Simulation summary

Formula & Space group & Case & Functional & Remark & Formation enthalpy [eV] \\
\hline
HfPtSe2Te2 & P3m1 & neutral Te interstitial, 24-atom cell, from the pure elements & PET-OMat-S (machine-learned potential) & doubtful: it includes the strain energy of another functional's geometry & 2.18 \\
PbB₂SnO₆ & #148 & neutral B vacancy (V_B), 40-atom cell, μi = μi(pure element) & PBEsol & - & 9.86 \\